{"compound": "ZnCdBa2O2Se2", "space_group": "P3m1, No. 156", "method": "DFT-r2SCAN", "O 2p electron count per atom (filled states)": 5.4, "DOS-weighted average of E − E_VBM over occupied O 2p states [eV]": -1.29, "Se 4p electron count per atom (filled states)": 5.3, "DOS-weighted average of E − E_VBM over occupied Se 4p states [eV]": -1.63}
{"compound": "Zr2Bi2O7", "space_group": "P21, No. 4", "method": "DFT-r2SCAN", "O 2p electron count per atom (filled states)": 5.0, "DOS-weighted average of E − E_VBM over occupied O 2p states [eV]": -2.26}
{"compound": "TcBaO4Br", "space_group": "C2/m, No. 12", "method": "r2SCAN+rVV10", "Br 4p electron count per atom (filled states)": 5.8, "DOS-weighted average of E − E_VBM over occupied Br 4p states [eV]": -0.78}
{"compound": "C15H9NO6", "space_group": "P21/m, No. 11", "method": "r2SCAN+rVV10", "C 2p electron count per atom (filled states)": 2.6, "DOS-weighted average of E − E_VBM over occupied C 2p states [eV]": -5.37, "H 1s electron count per atom (filled states)": 0.6, "DOS-weighted average of E − E_VBM over occupied H 1s states [eV]": -6.44, "O 2p electron count per atom (filled states)": 4.4, "DOS-weighted average of E − E_VBM over occupied O 2p states [eV]": -4.43}
{"compound": "Rh2Cr2N", "space_group": "R-3m, No. 166", "method": "DFT-r2SCAN", "Cr 3d electron count per atom (filled states)": 4.7, "DOS-weighted average of E − EF over occupied Cr 3d states [eV]": -2.75, "Rh 4d electron count per atom (filled states)": 8.2, "DOS-weighted average of E − EF over occupied Rh 4d states [eV]": -2.89, "N 2p electron count per atom (filled states)": 4.1, "DOS-weighted average of E − EF over occupied N 2p states [eV]": -5.90}
{"compound": "UKSe2Cl", "space_group": "P21/m, No. 11", "method": "r2SCAN+rVV10", "K 3p electron count per atom (filled states)": 6.0, "DOS-weighted average of E − EF over occupied K 3p states [eV]": -14.15, "U 6d electron count per atom (filled states)": 2.3, "U 5f electron count per atom (filled states)": 2.8, "DOS-weighted average of E − EF over occupied U 5f states [eV]": -1.23, "Se 4p electron count per atom (filled states)": 4.5}
{"compound": "K2SnF6·H2O", "space_group": "Fddd, No. 70", "method": "DFT-r2SCAN", "O 2p electron count per atom (filled states)": 5.0, "DOS-weighted average of E − E_VBM over occupied O 2p states [eV]": -2.15, "H 1s electron count per atom (filled states)": 0.4, "DOS-weighted average of E − E_VBM over occupied H 1s states [eV]": -5.79, "F 2p electron count per atom (filled states)": 5.7, "DOS-weighted average of E − E_VBM over occupied F 2p states [eV]": -2.29}
{"compound": "AgRbCsP", "space_group": "P21/m, No. 11", "method": "r2SCAN+rVV10", "P 3p electron count per atom (filled states)": 4.6, "DOS-weighted average of E − E_VBM over occupied P 3p states [eV]": -1.13}